Simulation summary

Within HSE06 hybrid DFT, Ba2GeSe2S2 (P21/m) is found to have a theoretical energy band gap of 2.84 eV.

Within MS2, La2ScAlO6 (P-6m2) is found to have a theoretical energy band gap of 1.77 eV.